Simulation summary

[r2SCAN meta-GGA] Mn₉Si₇N₁₆ [P4̄]: formation energy from the elements = -1.0 eV/atom
[r2SCAN+rVV10] HoCCl6 [P2/m]: formation energy from the elements = -1.4 eV/atom
[r2SCAN meta-GGA] Li₂CoPt₆Ga₃ [I4/mmm]: formation energy from the elements = -0.7 eV/atom
[r2SCAN+rVV10] CrP₄ [P2₁/c]: formation energy from the elements = -0.3 eV/atom